Sr2CaAl7 (space group P-4m2)
functional: MACE-MPA-0 (machine-learned potential)
stiffness matrix element C44: 23.53 GPa
ν (Hill average): 0.277
longitudinal sound velocity vl (polycrystalline): 5.190 km/s
aggregate shear-wave velocity VS: 2.885 km/s
Debye temperature (elastic): 329.5 K